Computed values

As3Ge5Pt8Se8 (space group P1), (001) slab by the study of adsorption in HSE06+D4 (starting from r2SCAN's structures) (remark: on one of two sides that nearly tie) → hydrogen adsorption energy E_ads at the HSE06-D4 level -0.68 eV, ΔE_H* − ΔE_S* at the HSE06-D4 level -0.17 eV
3R-zirconium(II) chloride, (11-20) slab, slab: large by the study of adsorption in HSE06+D4 (starting from r2SCAN's structures) → hydrogen adsorption energy E_ads at the HSE06-D4 level -0.93 eV
As5Hf4Si3 (space group P-42m), (001) slab by the study of adsorption in HSE06+D4 (starting from r2SCAN's structures) → hydrogen adsorption energy E_ads at the HSE06-D4 level -0.49 eV, adsorption energy E_ads of OH calculated using HSE06 with the D4 dispersion correction 0.12 eV, E_ads(H) − E_ads(OH) (HSE06+D4) -0.61 eV
Zr5RuSb3 (space group P63/mcm), (10-10) surface by the study of adsorption in HSE06+D4 (starting from r2SCAN's structures) → hydrogen adsorption energy E_ads at the HSE06-D4 level -1.09 eV
TaGe (space group P213), (110) surface by the study of adsorption in HSE06+D4 (starting from r2SCAN's structures) → hydrogen adsorption energy E_ads at the HSE06-D4 level -1.07 eV, chlorine adsorption energy E_ads at the HSE06-D4 level -2.31 eV, ΔE_H* − ΔE_Cl* at the HSE06-D4 level 1.24 eV
CuGe4P2PdS2Zr4 (space group P-4m2), (001) slab by the study of adsorption in HSE06+D4 (starting from r2SCAN's structures) → hydrogen adsorption energy E_ads at the HSE06-D4 level 0.87 eV, adsorption energy E_ads of CO calculated using HSE06 with the D4 dispersion correction -0.60 eV, E_ads(H) − E_ads(CO) (HSE06+D4) 1.47 eV
monoclinic Cu2S3Si, (010) slab, slab: large by the study of adsorption in HSE06+D4 (starting from r2SCAN's structures) → hydrogen adsorption energy E_ads at the HSE06-D4 level -0.81 eV
AsMgNi (space group Pnma), (210) slab by the study of adsorption in HSE06+D4 (starting from r2SCAN+rVV10's structures) → hydrogen adsorption energy E_ads at the HSE06-D4 level -0.31 eV